Simulation summary

crystal, symmetry, system, theory, remark, result
bare Si(100)-p(2×2) surface with asymmetric dimers, -, "one impact of a neutral 25 eV Ar atom, incident at 55° from the normal, on a line that passes 0.80 Å from Si at the top and 1.31 Å from Si 1.4 Å below the top, slab at 0 K, at the moment of the greatest force on the projectile", r2SCAN molecular dynamics, "one trajectory, not a mean", F_net on the projectile 23.2 eV/Å; distance from the impinging particle to its closest silicon neighbor 1.63 angstrom; projectile depth d below the host's uppermost atom (d < 0 above it) -1.19 angstrom; kinetic energy (KE) of the impinging particle 14.47 eV
hydroxyl-covered anatase TiO2(001) with a terminal OH density of 4.7 × 10¹⁴ cm⁻², -, "F atom (bonded to 2 Ti of the surface) of reacted NF3 (split into NO (with O from the slab, with no bond to the surface) and 3 × F (on Ti)), at a coverage of 0.78/nm²", PBEsol ΔSCF on r2SCAN+rVV10 geometries, "its lab check passed, but had no case like this; the real surface's full reconstruction is left out; other products may be lower", "F 1s BE (vs. E_vac of the adsorbate-free surface, one-point calibration to experiment) 690.38 eV"
bare (001) surface of monoclinic HfO2, -, "surface Hf atom (bonded to 6 O, and to N of the adsorbate; 0.6 Å below the adsorbate-free surface's top heavy atom) beside intact adsorbed HfCp(NMe2)3, at a coverage of 0.95/nm²", PBEsol ΔSCF on r2SCAN+rVV10 geometries, "its lab check passed, but had no case like this; the surface is metastable, as it has a lower form; partly dissociated, with a bond stretched by over 18%; its calibration, in a metal, may not carry over; a bond of the surface opens; less sure for a transition metal in a compound", "Hf 4f7/2 BE (vs. E_vac of the adsorbate-free surface, one-point calibration to experiment) 21.57 eV"
gas-phase protolysis Ni(CH2CHCH2)Cp + HBr → NiCpBr + CH3CHCH2, -, -, transition-state theory with Eckart tunneling on PBE0-D3(BJ)//ωB97X-D3(BJ), "the same calculation in ωB97M-V missed its lab check on rates; needs a change of spin, so may be far slower; another path, which needs no crossing of spins, may set the rate", log10 of the HPL rate coefficient (cm³ molecule⁻¹ s⁻¹) on the triplet PES at 100 °C -19.9; log10 of the HPL rate coefficient (cm³ molecule⁻¹ s⁻¹) on the triplet PES at 200 °C -18.1; log10 of the HPL rate coefficient (cm³ molecule⁻¹ s⁻¹) on the triplet PES at 300 °C -17.0; log10 of the HPL rate coefficient (cm³ molecule⁻¹ s⁻¹) on the triplet PES at 400 °C -16.1
SnS2 monolayer on a polar CuGaP2Se6 monolayer, -, "√3×√3 supercell stacked on 1×1 with a 30° rotation, lattice mismatch taken up by the polar layer, whose dipole points away from the SnS2 on its side without Cu", HSE06-D3(BJ) on r2SCAN+rVV10 geometries, not checked against measurements, "step in the planar-averaged electrostatic potential, upper vacuum minus lower -0.410 V"
zero-bias MIM junction of FE HfO2(001) (Pca2_1) with Ir(110) on both sides, -, "8 cation planes thick, fcc Ir strained to fit the film, abrupt single-domain model, polarization counted from cubic fluorite, polarized from bottom to top, with one O moved from the film's outermost layer into the electrode at the top interface, one per 79 Å², neutral cell", LDA on r2SCAN+rVV10 geometries, the same calculation in r2SCAN+rVV10 missed its lab check; an electrode reconstructed; the defect may be spread over several sites, "energy with that O displaced into the electrode, relative to leaving it in place 4.69 eV"
reaction Ru(CH2CHCHCH2)(PhEt)* → Ru(CH2CHCCH2)(PhEt)* + H* on Ru(10-15) precovered with 11.8 H per nm², -, "1.69 nm² cell, PhEt: ethylbenzene", RPBE//rev-vdW-DF2, "an adsorbate's ring lies on the surface, and has nearly left its metal", activation energy from the adsorbed reactant 0.86 eV
short-circuited TiN(111)/AlN(0001)/TiN(111) capacitor with a wurtzite film and Ti-terminated electrodes, -, "8 cation planes thick, rock-salt TiN strained to fit the film, abrupt single-domain model, with 1/3 N added for each outermost cation at its top interface, polarized toward the top interface", HSE06 band edges on the r2SCAN+rVV10 line-up, this method missed its lab check, φ_Bn at the interface where P points from the electrode into the film 2.20 eV; electron Schottky barrier height with polarization pointing toward the interface 3.11 eV; hole barrier Φ_h at the interface with negative bound polarization charge 3.49 eV; p-type SBH (polarization into the interface) 2.59 eV
bixbyite Y2O3, -, "Ti substituting for Y, Y site in a shell of 6 O, mean radius 2.28 Å, charge states +1 and 0 with net moments of 0 μB and 1 μB respectively", r2SCAN, such values missed their lab check, "relaxation energy in charge state +1, from the equilibrium geometry of charge state 0 1.13 eV; electron–phonon coupling strength (Huang–Rhys factor) in charge state +1, from the geometry of charge state 0 19; effective phonon energy at charge +1, +1/0 configuration coordinate 57 meV; relaxation energy in charge state 0, from the equilibrium geometry of charge state +1 1.10 eV; electron–phonon coupling strength (Huang–Rhys factor) in charge state 0, from the geometry of charge state +1 19; effective phonon energy at charge 0, +1/0 configuration coordinate 53 meV"
hydrogen-terminated germanium (111) with one Ge-H bond per top-layer atom, -, "etch step (*Ge)SiF3 + HF(g) + H2O(g) → *GeH + H2O(g) + SiF4(g) (HF breaking the last Si-Ge back bond, with H2O as the proton's relay), simulation box with 1.25 nm² in-plane area", HSE06-D3(BJ)//r2SCAN+rVV10 with a ωB97M-V cluster correction, not checked against measurements, coadsorption energy E_coads of both reactant molecules (negative = bound) -0.71 eV
an extra Ni atom in hydrogenated amorphous carbon (a-C:H) with 36% H, -, mean over cells' lowest sites, r2SCAN, not checked against measurements; the glass is a bond-switching model; charge or spin leaves the guest in some cells; an electronic state is unsure; inside a band, ε(+2/+1) − E_v -1.45 eV
hydrolytic cleavage of the silicon–oxygen bond of the SiO2 model compound Si(OSiH3)3-OH facilitated by aqueous NH3, -, "1 M etchant, 3 more waters treated explicitly, associative channel", LC-ωPBE-D3(BJ)/SMD//B3LYP-D4, this method missed its lab check, "effective activation Gibbs energy at 25 °C (maximum rise above the lowest preceding minimum, reactants included) 63.2 kJ/mol; log10 of the pseudo-first-order Eyring rate constant per bond in s⁻¹ at 25 °C and 1 mol/L etchant 1.7"
reactant complex of the gas-phase oxidative addition Ru(chd)(CO)2 + H2S → RuH(chd)(SH)(CO)2, -, "singlet; chd: 1,3-cyclohexadiene", ωB97M-V//ωB97X-D3(BJ), not checked against measurements, enthalpy relative to the separated reactants at 298 K -88.0 kJ/mol
clean (110) surface of tungsten, -, "Al atom (bonded to 4 W of the surface) of the adsorbed product of the step AlMe* → Al* + Me* (earlier: AlMe3 monomer dissociates at its bond to Me, then the fragment gives Me to the face), at a coverage of 0.88/nm²", r2SCAN ΔSCF on r2SCAN+rVV10 geometries, not checked against measurements; the product may have lower forms, "core-level Al 2p3/2 binding-energy shift (relative to Al bonded to 3 C in gaseous AlMe3, after adding the adsorbate-free surface's work function) -2.84 eV; initial-state part of the Al 2p3/2 shift (relative to Al bonded to 3 C in gaseous AlMe3, after adding the adsorbate-free surface's work function) 1.36 eV; final-state (screening) part of the Al 2p3/2 shift (relative to Al bonded to 3 C in gaseous AlMe3, after adding the adsorbate-free surface's work function) -4.20 eV"
adsorbate-free Ir(111), -, "etch step CH3Cl(g) → CH3 (on 1 Ir) + Cl (on 3 Ir) (CH3Cl breaking its C-Cl bond), periodic surface cell, 1.02 nm² in area", RPBE//r2SCAN+rVV10, not checked against measurements; a lower path may exist, "intrinsic activation energy (relative to the adsorbed reactant) 1.38 eV; TS energy relative to separated reactants 1.58 eV; E_b,rev 1.98 eV; E_a,overall (largest rise from any state to a later one) 1.58 eV"
"H-covered 4H-SiC(11-20) (bare starting surface, 1.9 H nm⁻²)", -, "periodic surface cell, 1.07 nm² in area", r2SCAN+rVV10, from a provisional projection, "mean H-C ICOHP for added H bonded to 1 C -7.95 eV; ⟨ICOBI⟩(H–C), added H, CN_C = 1 0.90"
vacant O site with H introduced at the defect near the boundary between Si4O5N2 and (001)-oriented Si, -, "in the amorphous Si4O5N2, 0.6 Å away from interface 1", HISS, one site in one model; the same calculation in HSE06 missed its lab check, +1/0 trap level above the silicon valence band edge 0.50 eV; 0/-1 trap level above the silicon valence band edge 0.90 eV
clean Si0.25Ge0.75(001)-2×1, -, "band of the wag of PH2 bonded to Si (one mode per cell) at the reacting site after the step PH3(g) → PH2* + H* (at the two atoms of one dimer (bare Si and bare Si)), 2.5 nm² cell", rev-vdW-DF2, the product may have lower forms, ν̃_harm 620 cm⁻¹
"Cl atom transfer from adsorbed AlH(CH3)Cl to the Al-terminated NiAl(100) surface, leaving AlH(CH3)*", -, -, r2SCAN+rVV10//rev-vdW-DF2, the same calculation in rev-vdW-DF2 missed its lab check, activation energy from the adsorbed reactant 0.22 eV; transition-state energy relative to the gas-phase reactant -2.55 eV
"AlCl3* → AlCl2* + Cl* on RuAl(100), Al-terminated, 11.2 CO nm⁻² precoverage", -, slab area 1.07 × 10⁻¹⁴ cm² per cell, harmonic transition-state theory on RPBE//rev-vdW-DF2, "it may split as it lands; the saddle has no imaginary mode on a rigid slab; the layer rearranges into a higher form than its reference, and a lower one may exist; may be too fast, as any rise to the separated fragments isn't counted; the reactant is unbound in this method, so this means little", "log10(k_1/s⁻¹), forward step, T = 200 °C -31.7; log10(k_1/s⁻¹), forward step, T = 300 °C -24.4; log10(k_1/s⁻¹), forward step, T = 400 °C -19.2"
Co, "P6_3/mmc, #194", "S–vacancy complex, FM state, S 12-fold coordinated to Co, vacancy formation energy included, S chemical potential from S2(g)", PBEsol on rescaled RPBE geometries, not checked against measurements, E_sol (no ZPE) -0.55 eV; solution energy including RPBE zero-point energy -0.56 eV
non-crystalline In–Ga–Zn oxide with [In]:[Ga]:[Zn] = 3:1:1, -, "Zn atom (bonded to 4 O; 3.38 Å from the defect) at an O vacancy (charge +2; the missing O was bonded to 2 In and 1 Ga; nearest metals Ga at 1.7 Å, In at 2.1 Å, In at 2.3 Å, In at 3.2 Å and Ga at 3.3 Å)", r2SCAN, "not checked against measurements; a learned potential made the glass; without the cell's charged background, about 0.2 eV higher per unit of positive charge; with the core hole its sign may differ", initial-state zinc 1s core-electron binding energy minus its mean value in the film without defects -0.49 eV; change in the atom's initial-state Zn 1s binding energy on introducing the defect -0.01 eV
gaseous NiCl(OH), -, name: chloro(hydroxo)nickel, G0W0@ωB97X-D3(BJ)//ωB97X-D3(BJ), not checked against measurements, "vertical ionization energy from occupied level 13 (counted from the HOMO, degenerate levels as one) 14.1 eV; vertical ionization energy from occupied level 14 (counted from the HOMO, degenerate levels as one) 15.5 eV; vertical ionization energy from occupied level 15 (counted from the HOMO, degenerate levels as one) 17.6 eV; vertical ionization energy from occupied level 16 (counted from the HOMO, degenerate levels as one) 18.0 eV; vertical ionization energy from occupied level 17 (counted from the HOMO, degenerate levels as one) 24.6 eV; vertical ionization energy from occupied level 18 (counted from the HOMO, degenerate levels as one) 30.8 eV"
gaseous c-C4F6, -, name: hexafluorocyclobutene, binary-encounter-Bethe (BEB) theory on G0W0 levels//ωB97X-D3(BJ), not checked against measurements, ionization rate constant K_iz for Maxwellian electrons at T_e = 2 eV 5.2e-17 m³/s; ionization rate constant K_iz for Maxwellian electrons at T_e = 3 eV 6.7e-16 m³/s; ionization rate constant K_iz for Maxwellian electrons at T_e = 5 eV 6.8e-15 m³/s; ionization rate constant K_iz for Maxwellian electrons at T_e = 10 eV 5.2e-14 m³/s